Calculated properties

hexagonal Ti$_{2}$PtAuAl$_{2}$ [P-6m2] | r2SCAN meta-GGA | reflectance (450 nm): 46 % | reflectance (550 nm): 52 % | reflectance (633 nm): 54 % | reflectance (650 nm): 54 %